Calculations on Tl2WO4 (thallous tungstate) (Fd-3m) with r²SCAN yield a mass per unit volume of 8.10 g/cm3 and an atomization energy per atom of 5.08 eV/atom. Experiment gives Tl2WO4 (hexagonal) a density of 7.854 g/cm³.